[PBEsol+SOC] Li3 S4 Ta1 (#215) (remark: doubtful): mean electron effective mass = 1.94 m_e